Simulation summary

Compound & Symmetry & System & Theory & Remark & Computed bandgap energy [eV] & experiment \\
\hline
Sc$_2$PtAl$_4$Si$_2$ & I4/mmm & - & OFR2 & - & 0.0 & - \\
PtCuGaZn & F-43m & on the lattice of PtCuGaAl & DFT-HSE06 & - & 0.0 & - \\
CsNaInBi & R3m & - & DFT-HSE06 & - & 0.7 & - \\
Ru$_3$PtNiAl$_5$ & P4mm & - & WC & - & 0.0 & - \\
Mg$_2$CdY$_3$Cu$_3$ & Amm2 & -2.25% (001) biaxial strain & HISS & - & 0.0 & - \\
LaY$_2$O$_4$ & Cmcm & +0.75% (001) biaxial strain & DFT-HSE06 & - & 0.0 & - \\
Ta6V2Pd & Immm & - & r2SCAN+SOC & - & 0.0 & - \\
Ca$_3$Au$_2$Zn$_2$Sb$_4$ & P$\bar{3}$m1 & - & DFT-HSE06 & - & 0.0 & - \\
MoB & I41/amd & -1.5% uniaxial strain along [001] & optB88-vdW & - & 0.0 & unstrained MoB (α, I41/amd): band gap 0 eV (metallic, no gap) \\
Ti$_2$VIr$_2$CoAl$_2$ & P$\bar{4}$m2 & P$\bar{4}$m2 chemical order, 100% hetero-pairs & PBEsol+DMFT & - & 0.0 & - \\
RbCeS$_2$ & R$\bar{3}$m & applied [11$\bar{2}$0]–[0001] shear of +6.75% & DFT-PBEsol & - & 0.0 & - \\
Zr3SSe3Te2 & P3m1 & - & HSE06+D3(BJ) & - & 0.0 & - \\
Fe$_3$Co$_4$Mn$_3$ & P3m1 & - & HSEsol & - & 0.0 & - \\
Co$_3$Au$_3$Sn$_2$ & Pm & uniaxially strained by +2% along [010] & DFT-HSE06 & - & 0.0 & - \\
PbHg$_5$Se$_6$ & C2/m & - & DFT-HSE06 & - & 0.0 & - \\
Si$_2$H$_2$Cl$_4$ & P2$_1$/c & under 1 GPa pressure & PBEsol+D3(BJ) & - & 4.4 & - \\
Sc3CrN4 & P2/c & - & DFT-PBEsol & not the ground state & 0.0 & - \\
ZnGeO3 & P21/m & - & HSE06+D3 & - & 3.6 & - \\
CaPb$_2$Hf$_3$O$_9$ & Cmmm & under 1.5 GPa pressure & GW (G0W0@PBE) & - & 3.5 & - \\
C$_{16}$H$_6$Cl$_2$N$_4$ & P2$_1$/c & under 3 GPa pressure & rev-vdW-DF2 & - & 1.2 & - \\
Ta$_5$S$_8$ & C2/m & under 1.5 GPa pressure & rev-vdW-DF2 & - & 0.0 & - \\
Hf$_2$CoAl$_3$ & Cmmm & - & DFT-r2SCAN & - & 0.0 & - \\
Co3Ru3Al5Ge & Cmm2 & - & PBEsol+SOC & - & 0.0 & - \\
TlNiRhCl$_6$ & P$\bar{3}$1m & - & vdW-DF-cx & - & 0.2 & - \\